With r²SCAN, we obtain for hexagonal Sn2TaNbS4 (space group P-6m2) a mean Bader charge (Sn) of 0.42 e, a mean Bader charge (Ta) of 1.70 e, a mean Bader charge (Nb) of 1.56 e and a mean Bader charge (S) of -1.03 e.

Calculations on monoclinic K2AgUSe4 (space group P2/m) with r2SCAN+rVV10 yield a net moment of 0.0 μB/atom.

With r²SCAN, we obtain for VNi15Si4 (space group P4/mmm) a volume of 10 Å³/atom.

With r2SCAN+rVV10, we obtain for monoclinic HgCd2Se3 (space group Cc) an elastic constant (C44) of 11.9 GPa, an elastic constant (C55) of 11.9 GPa, an elastic constant (C66) of 16.5 GPa, an elastic constant (C15) of 6.3 GPa, an elastic constant (C25) of -6.4 GPa and an elastic constant (C35) of -0.1 GPa.

With r²SCAN, we obtain for monoclinic Y2AuSi2 (space group C2/m) a volume of 21 Å³/atom.

With r²SCAN, we obtain for tetragonal Y3Cu4B4C3 (space group I4/mmm) an energy of formation of -0.4 eV/atom.

Calculations on monoclinic BiGaIr2S6 (space group P21/m) with r²SCAN yield an electrons per atom (filled shells, Ir 5d) of 7.6, a band centre from the valence band top (filled shells, Ir 5d) of -2.95 eV, an electrons per atom (filled shells, S 3p) of 4.5 and a band centre from the valence band top (filled shells, S 3p) of -3.93 eV.

Calculations on Li2C6H4O8S2·2H2O (space group P-1) with r2SCAN+rVV10 shifted to the HSE06 gap yield a refractive index at 589 nm (at 35° from a) of 1.55, a refractive index at 589 nm (at 20° from b) of 1.81 and a refractive index at 589 nm (at 9° from c) of 1.83.

With r2SCAN+rVV10, we obtain for recoil-free γ-ray resonance absorption by tin-119 in monoclinic SrSnSe2 (space group Cm) an isomer shift against CaSnO3 or SnO2 (Sn) of 3.56 mm/s, a quadrupole splitting (Sn) of -0.58 mm/s, a field gradient Vzz (Sn) of 6.28 ×10²¹ V/m² and a field gradient's asymmetry (Sn) of 0.83.

With r²SCAN, we obtain for langbeinite-type K2Zn2(SO4)3 a bulk over shear modulus of 1.93, a longitudinal sound speed of 5.54 km/s, a transverse sound speed of 3.07 km/s, a mean sound speed of 3.42 km/s, a Debye temperature of 434 K and a minimum lattice thermal conductivity of 1.2 W/(m K).

Calculations on tetragonal Li2EuHfF8 (space group I-4) with r²SCAN yield an energy of formation of -3.8 eV/atom.

Calculations on orthorhombic ZrNb3 (space group Immm) with r²SCAN yield an elastic constant (C44) of 43.1 GPa, an elastic constant (C55) of 13.7 GPa and an elastic constant (C66) of 30.3 GPa.

With r2SCAN+U+rVV10, we obtain for CoH2Br2 (space group C2/m) a site moments (Co) of 2.67 μB and a site moments (Br) of 0.11 μB.

With r2SCAN+rVV10 shifted to the HSE06 gap, we obtain for monoclinic C4H6ClN3O4 (space group P21/c) an onset of direct absorption at 1 per μm of 4.25 eV, a calculated onset above band gap of 0.15 eV, an onset of direct absorption at 10 per μm of 4.25 eV, a direct absorption at 589 nm of 0.00 per μm and an efficiency of an ideal solar cell 0.5 μm thick by direct absorption of 0.0 %.

With r²SCAN, we obtain for tetragonal CeRuAsO (space group P4/nmm) a permittivity at 633 nm (ε1) of 3.6 and a permittivity at 633 nm (ε2) of 15.

Calculations on cubic LaCr3Ti4O12 (space group Im-3) with r2SCAN+U yield an electrons per atom (filled shells, La 5d) of 1.1, a band centre from the Fermi level (filled shells, La 5d) of -5.92 eV, an electrons per atom (filled shells, La 4f) of 0.2, a band centre from the Fermi level (filled shells, La 4f) of -4.56 eV, an electrons per atom (filled shells, Cr 3d) of 4.4 and a band centre from the Fermi level (filled shells, Cr 3d) of -2.49 eV.

Calculations on rhombohedral Sr3Rh2P (space group R-3c) with r²SCAN yield an interband ε2 (0.5 eV) of 19, an interband ε2 (0.75 eV) of 6.0, an interband ε2 (1 eV) of 4.0, an interband ε2 (1.25 eV) of 3.8, an interband ε2 (1.5 eV) of 3.5 and an interband ε2 (2 eV) of 6.2.

Calculations on C14 Laves phase GdOs2 with r²SCAN yield a nearest neighbours (Os–Os) of 2.58 Å and a nearest neighbours (Gd–Os) of 3.11 Å.

With r²SCAN, we obtain for monoclinic Ca3Sc2HfAs6 (space group C2/m) an interband ε2 (3 eV) of 5.2 and an interband ε2 (5 eV) of 9.6.

With r2SCAN+rVV10 shifted to the HSE06 gap, we obtain for orthorhombic DyTmAg2Te4 (space group Cmm2) a refractive index at long wavelengths of 3.09, an electronic permittivity of 9.53, a refractive index at 589 nm of 3.75, a birefringence at long wavelengths of 0.088, a birefringence at 589 nm of 0.078 and an onset of direct absorption at 1 per μm of 1.92 eV.

Calculations on Tl2FeSbF6 (space group P21/m) with r2SCAN+U+rVV10 yield a nearest neighbours (Fe–F) of 1.97 Å, a nearest neighbours (Sb–F) of 2.16 Å and a nearest neighbours (Tl–F) of 2.58 Å.

Calculations on monoclinic Ga2Te2BrCl (space group Cm) with HSE yield a calculated least direct gap of 2.04 eV, a calculated band gap with spin-orbit coupling of 1.61 eV and a calculated least direct gap with spin-orbit coupling of 1.91 eV.

Calculations on orthorhombic TaCoGe (space group Pnma) with r²SCAN yield a plasma frequency of 1.28 eV, a rms Fermi velocity of 1.97 ×10⁵ m/s, a resistivity times mean free path of 66.2 ×10⁻¹⁶ Ω m², a lowest plasma frequency of 1.04 eV, a highest plasma frequency of 1.58 eV and a resistivity times mean free path along best axis of 47.8 ×10⁻¹⁶ Ω m².

Calculations on monoclinic PbCe2Si2S8 (space group Cc) with r²SCAN yield a nearest neighbours (Si–S) of 2.11 Å, a nearest neighbours (Ce–S) of 2.81 Å and a nearest neighbours (Pb–S) of 2.84 Å.

Calculations on monoclinic Nd(SO4)Cl (space group P21/c) with r2SCAN shifted to the HSE06 gap yield a refractive index at 589 nm (at 13° from a) of 1.79, a refractive index at 589 nm (at 37° from c) of 1.79 and a refractive index at 589 nm (along b) of 1.82.

Calculations on orthorhombic LuPdGa (space group Pnma) with r²SCAN yield a mean Bader charge (Lu) of 1.65 e, a mean Bader charge (Pd) of -1.40 e and a mean Bader charge (Ga) of -0.25 e.

Calculations on monoclinic Ti3NiPd3As4 (space group Pm) with r²SCAN (remark: metallic, and in good metals electrons carry most of the heat) yield a bulk over shear modulus of 2.50, a longitudinal sound speed of 5.31 km/s, a transverse sound speed of 2.71 km/s, a mean sound speed of 3.04 km/s, a Debye temperature of 357 K and a minimum lattice thermal conductivity of 0.93 W/(m K).

Calculations on trigonal LaScRuO6 (space group P312) with r²SCAN yield an energy of formation of -2.5 eV/atom.

Calculations on Mg3Rh4Sn (space group P4/mmm) with r²SCAN yield an interband ε2 (3 eV) of 9.9 and an interband ε2 (5 eV) of 7.5.

With r2SCAN+rVV10, we obtain for monoclinic RbSrAsS4 (space group P21/m) an electrons per atom (filled shells, Rb 4p) of 6.0, a band centre from the valence band top (filled shells, Rb 4p) of -9.90 eV, an electrons per atom (filled shells, As 4s) of 1.4, a band centre from the valence band top (filled shells, As 4s) of -12.70 eV, an electrons per atom (filled shells, As 4p) of 2.8 and an electrons per atom (filled shells, S 3p) of 4.8.

Calculations on cubic Eu(BH4)3 (space group Fm-3c) with r²SCAN yield a net moment of 0.0 μB/atom.

Calculations on Y2CrO6 (space group I-42m) with HSE yield a calculated band gap of 3.7 eV.